Calculated properties

Q: What does PET-OMat-S (machine-learned potential) give for RuWPt4Al8 (C2/m)?
A: The shear modulus (VRH average) is 71.14 GPa, the Hill Young's modulus E<sub>H</sub> is 185.3 GPa, the highest Gamma-point phonon wavenumber of the calculated cell is 358.6 cm⁻¹, the energy relative to the composition-weighted average of RuPt<sub>2</sub>Al<sub>4</sub> and WPt<sub>2</sub>Al<sub>4</sub> in their R-3m forms is 3.256 meV/atom, the polycrystalline Poisson's ratio ν (Hill average) is 0.303 and the polycrystalline longitudinal sound velocity is 5.094 km/s.

Q: What does MACE-MPA-0 (machine-learned potential) give for LaCoPbGeSi (#44)?
A: The shear modulus (VRH average) is 17.10 GPa, the Hill Young's modulus E<sub>H</sub> is 47.54 GPa, the energy relative to the composition-weighted average of LaCoGe<sub>2</sub>Si and LaCoPb<sub>2</sub>Si in their I4mm forms is 73.55 meV/atom, the polycrystalline Poisson's ratio ν (Hill average) is 0.390, the polycrystalline longitudinal sound velocity is 3.448 km/s and the transverse sound velocity v<sub>t</sub> of the polycrystalline aggregate is 1.462 km/s.

Q: What does PBEsol give for MnTiF<sub>6</sub> (#225)?
A: The shear modulus (VRH average) is 29.59 GPa, the Hill Young's modulus E<sub>H</sub> is 79.09 GPa, the elastic stiffness c11 is 177.2 GPa, the elastic stiffness c12 is 32.30 GPa, the elastic stiffness c44 is 14.60 GPa and the largest on-site spin moment is 4.304 μB.

Task: estimate the PET-OMat-S (machine-learned potential) result for Ti<sub>2</sub>VSi<sub>3</sub> (#38).
Answer: shear modulus (VRH average) 72.19 GPa, Hill Young's modulus E<sub>H</sub> 185.7 GPa, polycrystalline Poisson's ratio ν (Hill average) 0.286, polycrystalline longitudinal sound velocity 7.282 km/s, transverse sound velocity v<sub>t</sub> of the polycrystalline aggregate 3.986 km/s and Debye temperature Θ<sub>D</sub> from the average sound velocity 548.2 K

Q: What does PBEsol give for CaAs2 (P21/m)?
A: The shear modulus (VRH average) is 30.78 GPa, the Hill Young's modulus E<sub>H</sub> is 76.98 GPa, the polycrystalline Poisson's ratio ν (Hill average) is 0.251, the polycrystalline longitudinal sound velocity is 4.407 km/s, the transverse sound velocity v<sub>t</sub> of the polycrystalline aggregate is 2.542 km/s and the Debye temperature Θ<sub>D</sub> from the average sound velocity is 299.6 K.

Q: What does SOGGA give for K<sub>2</sub>AgSb (#63)?
A: The shear modulus (VRH average) is 10.21 GPa, the Hill Young's modulus E<sub>H</sub> is 26.15 GPa, the polycrystalline Poisson's ratio ν (Hill average) is 0.280, the polycrystalline longitudinal sound velocity is 2.933 km/s, the transverse sound velocity v<sub>t</sub> of the polycrystalline aggregate is 1.620 km/s and the Debye temperature Θ<sub>D</sub> from the average sound velocity is 167.8 K.

Task: estimate the PET-OMat-S (machine-learned potential) result for Mg2Ge2PSb3 (C2).
Answer: shear modulus (VRH average) 20.36 GPa, Hill Young's modulus E<sub>H</sub> 52.74 GPa, highest Gamma-point phonon wavenumber of the calculated cell 333.5 cm⁻¹, polycrystalline Poisson's ratio ν (Hill average) 0.295, polycrystalline longitudinal sound velocity 4.114 km/s and transverse sound velocity v<sub>t</sub> of the polycrystalline aggregate 2.218 km/s

Q: What does PET-OMAD-S (machine-learned potential) give for Ba2Y2TeSe3H2 (Fmmm)?
A: The shear modulus (VRH average) is 31.45 GPa, the Hill Young's modulus E<sub>H</sub> is 76.65 GPa, the highest Gamma-point phonon wavenumber of the calculated cell is 1532 cm⁻¹, the energy relative to the composition-weighted average of BaYSe<sub>2</sub>H and BaYTe<sub>2</sub>H in their P4/mmm forms is 10.38 meV/atom, the polycrystalline Poisson's ratio ν (Hill average) is 0.219 and the polycrystalline longitudinal sound velocity is 4.152 km/s.

Task: estimate the SevenNet-0 (machine-learned potential) result for Hf2IrPd (C2/m).
Answer: shear modulus (VRH average) 24.50 GPa, Hill Young's modulus E<sub>H</sub> 69.40 GPa, polycrystalline Poisson's ratio ν (Hill average) 0.416, polycrystalline longitudinal sound velocity 3.421 km/s, transverse sound velocity v<sub>t</sub> of the polycrystalline aggregate 1.294 km/s and Debye temperature Θ<sub>D</sub> from the average sound velocity 164.9 K

Task: estimate the PET-OMat-S (machine-learned potential) result for HfTiSi<sub>4</sub> (#51).
Answer: shear modulus (VRH average) 86.99 GPa, Hill Young's modulus E<sub>H</sub> 212.3 GPa, polycrystalline Poisson's ratio ν (Hill average) 0.221, polycrystalline longitudinal sound velocity 6.317 km/s, transverse sound velocity v<sub>t</sub> of the polycrystalline aggregate 3.783 km/s and Debye temperature Θ<sub>D</sub> from the average sound velocity 500.7 K

Task: estimate the SevenNet-0 (machine-learned potential) result for Sc<sub>3</sub>Pd<sub>2</sub> (#123).
Answer: shear modulus (VRH average) 13.93 GPa, Hill Young's modulus E<sub>H</sub> 39.58 GPa, elastic stiffness c11 98.74 GPa, elastic stiffness c12 75.56 GPa, elastic stiffness c13 78.25 GPa and elastic stiffness c33 89.22 GPa

Task: estimate the PET-OMat-S (machine-learned potential) result for Co4Ni5Cu (Cm).
Answer: shear modulus (VRH average) 84.31 GPa, Hill Young's modulus E<sub>H</sub> 220.5 GPa, polycrystalline Poisson's ratio ν (Hill average) 0.307, polycrystalline longitudinal sound velocity 5.798 km/s, transverse sound velocity v<sub>t</sub> of the polycrystalline aggregate 3.057 km/s and Debye temperature Θ<sub>D</sub> from the average sound velocity 458.8 K

Q: What does PET-OMAD-S (machine-learned potential) give for CaAlSiN3 (P21)?
A: The shear modulus (VRH average) is 90.80 GPa, the Hill Young's modulus E<sub>H</sub> is 231.3 GPa, the polycrystalline Poisson's ratio ν (Hill average) is 0.274, the polycrystalline longitudinal sound velocity is 9.473 km/s, the transverse sound velocity v<sub>t</sub> of the polycrystalline aggregate is 5.285 km/s and the Debye temperature Θ<sub>D</sub> from the average sound velocity is 772.2 K.

Q: What does MEAM (force field) give for VPt<sub>4</sub> (#87)?
A: The shear modulus (VRH average) is 102.6 GPa, the Hill Young's modulus E<sub>H</sub> is 274.1 GPa, the elastic stiffness c11 is 398.8 GPa, the elastic stiffness c12 is 217.2 GPa, the elastic stiffness c13 is 230.4 GPa and the elastic stiffness c33 is 363.6 GPa.

Task: estimate the PET-OMat-S (machine-learned potential) result for YNi<sub>6</sub>Ge<sub>6</sub> (#191).
Answer: shear modulus (VRH average) 51.72 GPa, Hill Young's modulus E<sub>H</sub> 137.0 GPa, elastic stiffness c11 188.3 GPa, elastic stiffness c12 97.57 GPa, elastic stiffness c13 79.97 GPa and elastic stiffness c33 296.1 GPa

Task: estimate the MACE-MPA-0 (machine-learned potential) result for MgPtPd<sub>4</sub> (#65).
Answer: shear modulus (VRH average) 51.14 GPa, Hill Young's modulus E<sub>H</sub> 136.5 GPa, polycrystalline Poisson's ratio ν (Hill average) 0.335, polycrystalline longitudinal sound velocity 4.237 km/s, transverse sound velocity v<sub>t</sub> of the polycrystalline aggregate 2.113 km/s and Debye temperature Θ<sub>D</sub> from the average sound velocity 282.5 K